First-principles data

Formula & Space group & Case & Theory & Remark & Result & measured \\
\hline
SnSi₅C₂ & #8 & +1.5% biaxial strain in the (001) plane & r²SCAN & - & density of states within about 0.2 eV of the Fermi level 0.047 states/eV per atom; energy relative to the unstrained cell 5.484 meV/atom; mean in-plane stress, positive in tension 3.574 GPa & - \\
NbSeI₂ & - & ultrathin sheet, +1.2% biaxial strain in its plane & GGA-PBEsol & - & energy relative to the unstrained cell 2.009 meV/atom; mean in-plane stress, positive in tension 0.630 N/m & - \\
WMoO₄ & #187 & - & HSE & - & computed smallest direct gap 2.086 eV & - \\
WSSe & #44 & - & GGA-PBE & doubtful: it includes the strain energy of another functional's geometry & formation energy -0.71 eV/atom & - \\
ZrSi3O8 & Fmm2 & - & AM05 & doubtful & hole mass (harmonic mean over directions) 1.991 m_e & - \\
Cu₃GaN & #221 & - & AM05 & without LO-TO splitting & highest zone-center phonon frequency 531 cm-1 & - \\
InAl₅N₃As₃ & #156 & at 2 GPa & GGA-PBE & - & computed band gap 0.00 eV & - \\
silica (SiO₂) & #15 & -1.5% uniaxial strain along [010] & GLLB-SC & doubtful & hole mass (harmonic mean over directions) 2.678 m_e & - \\
MgZr2O5 & Cmcm & - & SevenNet-l3i5 (machine-learned potential) & without LO-TO splitting & highest zone-center phonon frequency 686 cm-1 & - \\
Ba2SrTi3O9 & Amm2 & +0.8% biaxial strain in the (001) plane & GGA-PBEsol & - & mean electron effective mass 0.66 m_e & - \\
Ta2CoCu & P4/mmm & - & EAM (force field) & doubtful: it relaxed to a cell whose proportions differ from the given one's by over 8% & bulk modulus 134 GPa & - \\
MgSn₃O₄ & #99 & - & MACE-MPA-0+D3(BJ) (machine-learned potential) & doubtful: the cell is unstable against strain in DFT & shear modulus (Hill average) 18.26 GPa; Young's modulus (Hill average) 48.64 GPa; elastic constant C11 102.6 GPa; elastic constant C12 85.12 GPa; elastic constant C13 26.34 GPa; elastic constant C33 41.27 GPa & - \\
GaAl2B3N6 & Cm & +1.5% uniaxial strain along [010], other dimensions held & SevenNet-l3i5+D3(BJ) (machine-learned potential) & - & energy relative to the unstrained cell 3.215 meV/atom; uniaxial stress, positive in tension 7.619 GPa & - \\
YGaAl₂N₄ & #12 & - & PET-OMAD-S (machine-learned potential) & - & formation energy -1.07 eV/atom & - \\
Al₃P₂As & #44 & - & PBEsol+D3 & - & bulk modulus 82 GPa & - \\
CdZnO2 & R3m & - & PET-OMat-S (machine-learned potential) & - & elastic constant C44 22.50 GPa; Poisson's ratio (Hill average) 0.374; longitudinal speed of sound in a polycrystal 4.845 km/s; transverse speed of sound in a polycrystal 2.174 km/s; elastic Debye temperature 298.7 K & - \\
MoC₂ & #194 & - & r²SCAN & - & density 7.406 g/cm³; mean distance to the nearest neighbour 1.814 Å; lattice constant a 2.720 Å; lattice constant c 16.80 Å; mean distance from the C site to its 3 nearest neighbours 1.656 Å & - \\
Sn₃ZnS₂Se₂ & #139 & - & GGA-PBE & - & volume 24.5 Å³/atom & - \\
w-boron nitride & #186 & +1% biaxial strain in the (10-10) plane & GFN1-xTB (tight binding) & - & energy relative to the unstrained cell 3.643 meV/atom; mean in-plane stress, positive in tension 9.744 GPa & - \\
Hf₂ZrSiO₈ & #38 & on the lattice of Hf2ZrTiO8 & mBJ & doubtful & mean electron effective mass 1.88 m_e & - \\
Mg₂Mn₃AlSe₈ & #166 & - & GGA-PBEsol & - & volume 21.9 Å³/atom & - \\
InGaSeTe & R3m & - & PBE+D3(BJ) & - & bulk modulus 27 GPa & - \\
zinc-blende indium antimonide & - & - & HSE & - & computed band gap 0.21 eV & band gap 0.18 eV (sphalerite, at Γ) \\
Ti₄FeIr₂Co & #166 & - & MACE-MPA-0 (machine-learned potential) & - & elastic constant C44 52.36 GPa & - \\